## pristine Mo(110), Mo(C6H6)2 adsorbed on a full inhibitor layer of (dimethylamino)trimethylsilane (bound by SiMe3(NMe2) → SiC5H14N* + ½ H2; 2.0 per nm²), less one molecule per cell,, supercell area of 1.54 nm²
r2SCAN+rVV10 results
remark: not checked against measurements; a structure isn't fully relaxed
molecular E_ads, negative for exothermic adsorption: -3.09 eV